Calculated properties

Ba3Zr2S7 (#11) was studied in r2SCAN+rVV10, where its B0 equals 52 GPa. ScNi (Cmcm) was studied in r2SCAN, where its modulus of rigidity equals 30 GPa and its Young's modulus of elasticity equals 82 GPa.